ScHfCo4 [#216]; PET-OMat-S (machine-learned potential); formation energy from the elements: -0.36 eV atom⁻¹
GeGaSbSe [#156]; HSE06+D3(BJ); formation energy from the elements: -0.24 eV atom⁻¹